Computed values

When rhombohedral RbMn<sub>3</sub>AlO<sub>8</sub> (rubidium manganese aluminum oxide) (R-3m) is calculated with r2SCAN+rVV10 (remark: the magnetic order is undecided), the net magnetic moment is 0.7 μB/atom. We ran r2SCAN+U on LiCr2F6 (P321) and found that its net magnetic moment is 0.6 μB/atom. We ran r²SCAN on rhombohedral NaVS<sub>2</sub> (sodium vanadium sulfide) (R3m) and found that its net magnetic moment is 0.0 μB/atom. We ran GGA-PBE on tetragonal HfGeSe (P4/nmm) and found that its net magnetic moment is 0.0 μB/atom. When tetragonal CsCdAs (cesium cadmium arsenide) (P4/nmm) is calculated with HSEsol, the net magnetic moment is 0.0 μB/atom. When cubic MnNi<sub>3</sub>H<sub>4</sub> (manganese nickel hydride) (Pm-3m) is calculated with r²SCAN, the net magnetic moment is 0.0 μB/atom. When Ba2La3Cu4O11 (I4mm) is calculated with r²SCAN, the net magnetic moment is 0.0 μB/atom. We ran r²SCAN on orthorhombic KLiFe<sub>2</sub>O<sub>4</sub> (potassium lithium iron oxide) (Ama2) and found that its net magnetic moment is 0.0 μB/atom.